Ba3PbS4 (P4/mmm) by DFT-r2SCAN -> harmonic mean of the directional hole effective masses 0.352 m_0